According to r2SCAN meta-GGA, orthorhombic DyZr3N2 [Pmma] (remark: 4f moments left out; the magnetic order is undecided) has a largest atomic moment of 0.26 μB, a magnetisation of 0.03 T and a size of the spin polarisation at Fermi level of 2 %.